| Formula | Symmetry | Functional | Result |
|---|---|---|---|
| rhombohedral K4TlCe3Se8 | R-3m | r²SCAN+rVV10 | Ce magnetic moment 0.79 μB |
| triclinic C6H12N4OS | P-1 | r²SCAN+rVV10 | Pugh's ductility index (B/G) 2.12; longitudinal sound velocity 4.31 km s⁻¹; speed of sound (transverse waves) 2.32 km s⁻¹; mean acoustic wave velocity 2.59 km s⁻¹; TD 372 K; κph,min 1.2 W/(m·K) |
| tetragonal CaHfRh | P4/nmm | r²SCAN | shortest Hf–Rh distance 2.64 Å; shortest Ca–Rh distance 3.23 Å |
| tetragonal HfFe4Ge2 | P4_2/mnm | HSE | calculated band-gap energy 0.00 eV |
| tetragonal RaZnAm2O5 | I4/mcm | r²SCAN | shortest Zn–O distance 1.96 Å; shortest Am–O distance 2.30 Å; shortest Ra–O distance 2.93 Å |
| tetragonal Ba2TcO4 | I4/mmm | r²SCAN | mh* (ab plane) 1.3 m0 |
| monoclinic KNpF5 | C2/c | r²SCAN+U | shortest Np–F distance 2.11 Å; shortest K–F distance 2.59 Å |
| AlNbCl8 | Cmcm | r²SCAN+rVV10 | pressure derivative of the band gap -40.0 meV/GPa; calculated V(dE_g/dV) 0.43 eV; calculated direct band gap deformation potential ∂Eg,dir/∂ln V 0.75 eV; bulk modulus −V(∂P/∂V) 10.8 GPa |